Y₂Rh₄ZnGe₃ (P4̄m2, tetragonal); r2SCAN meta-GGA; R(450 nm): 48 %; R(550 nm): 52 %; R(633 nm): 52 %; R(650 nm): 53 %
Nb4BSe5 (C2/m); r2SCAN meta-GGA; R(450 nm): 38 %; R(550 nm): 44 %; R(633 nm): 51 %; R(650 nm): 52 %
ScRhBi (F4̄3m, cubic); r2SCAN meta-GGA; R(450 nm): 45 %; R(550 nm): 42 %; R(633 nm): 39 %; R(650 nm): 38 %
Ba₂Pt₄Sn₃Bi (P4̄m2, tetragonal); r2SCAN meta-GGA; R(450 nm): 40 %; R(550 nm): 58 %; R(633 nm): 64 %; R(650 nm): 64 %